Simulation summary

binary-encounter-Bethe (BEB) theory on G0W0 levels//ωB97X-D3(BJ) gives gaseous In(CF3)3 (name: tris(trifluoromethyl)indium) (remark: not checked against measurements) a 100 eV total electron ionisation (EI) cross-section of 18.5 Å², a 200 eV total electron ionisation (EI) cross-section of 17.2 Å², a 500 eV total electron ionisation (EI) cross-section of 11.6 Å² and a 1000 eV total electron ionisation (EI) cross-section of 7.43 Å². binary-encounter-Bethe (BEB) theory on G0W0 levels//ωB97X-D3(BJ) predicts that gaseous MoCl5(NHMe) (name: pentachloro(methylamido)molybdenum) (remark: not checked against measurements) has a 100 eV total electron ionisation (EI) cross-section of 27.2 Å², a 200 eV total electron ionisation (EI) cross-section of 21.1 Å², a 500 eV total electron ionisation (EI) cross-section of 12.1 Å² and a 1000 eV total electron ionisation (EI) cross-section of 7.29 Å².